(100) Al3V5 surface in #119, 7.4 Å thick film; PBEsol; DOS within ~0.2 eV of EF 1.016 states/eV per atom
Sc5Si3 in #193, substitutional Sn on the Sc site (15-fold site), sublattice concentration 1/20; SG4 (remark: doubtful: it includes the strain energy of another functional's geometry); substitutional energy 0.99 eV
Cd2MgCl6 in #12, 2D slab, 2 layers thick; HSE06+D3; EA 3.46 eV
(111) MnCs2Br6 surface in #225, 12.2 Å thick film; r2SCAN; IP 6.25 eV